Simulation summary

When Na2CaAl2SiO4(PO4)2 in Cc is calculated with HSE, the computed band gap is 6.77 eV.
When TlMg15ScSi7O32 in Cm is calculated with r2SCAN0, the computed band gap is 6.53 eV.